Calculated properties

| Crystal | System | Method | Remark | Average formation energy per adsorbate with respect to solid Ni, 14.9 adsorbates/nm² [eV] | Average formation energy per adsorbate with respect to solid Ni, 16.5 adsorbates/nm² [eV] |
|---|---|---|---|---|---|
| Ni2Al3(10-11)-Al surface carrying an atomic Ni adlayer | surface cell area 1.21 nm² | RPBE//rev-vdW-DF2 | not checked against measurements; lies above a mixture of thinner and denser layers in rev-vdW-DF2 | -0.18 | -0.14 |